DFT results

Formula & Space group & System & Theory & Result \\
\hline
PbZn4SnO4 & P1 & - & r2SCAN+rVV10 & ΔH$_f$ -1.2 eV per atom \\
ZrNiGe half-Heusler (111) surface & - & nonmagnetic calculation & r2SCAN+rVV10 & surface energy γ 2.3 J m-2 \\
Mn2GeO6 & Pbcn & - & r²SCAN & largest local moment 2.40 μB; volume magnetization μ$_{0M}$ 0.00 T; ferromagnetic stabilization energy relative to the lowest competing magnetic order -24 meV per magnetic atom \\
orthorhombic TaMnB & Pnma, No. 62 & - & r²SCAN & mean atomic volume 11 Å3/atom \\
Li3CuS2 & Ibam & - & HSE06 & magnetic moment per atom 0.0 Bohr magnetons per atom \\
tetragonal MgZnSi$_2$As$_4$ & I$\bar{4}$, No. 82 & - & HSE06 & N$_v$*K* for holes (HSE06) 0.9; HSE06 hole effective mass along the lightest direction 0.28 m₀; HSE06 hole effective mass along the heaviest direction 0.48 m₀; smallest HSE06-calculated vertical energy distance from the hole band to the next band near the VB edge 0.09 eV; assured HSE06 complexity factor for holes 0.9; assured hole density-of-states effective mass (HSE06) 0.36 m₀ \\
Y4O4NI & P-3m1 & (0001) surface & r2SCAN+rVV10 & ionization energy 5.4 eV \\
GeSi11C12 & Pm & - & HSE06 & calculated VBM–CBM gap 3.1 eV \\
Ga2TeS & Pmma & - & HSE06+D3 & ΔH$_f$ -0.5 eV per atom \\
orthorhombic ThOs$_2$B$_2$ & Fddd, No. 70 & - & r²SCAN & ΔH$_f$ -0.6 eV per atom \\
rhombohedral ordered Ga$_{0.5}$Al$_{1.5}$O$_3$ & R3, No. 146 & - & HSEsol & mean atomic volume 9 Å3/atom \\
NiRu8Zn7Sb8 & Fm-3m & - & r2SCAN+rVV10 & mean atomic volume 17 Å3/atom \\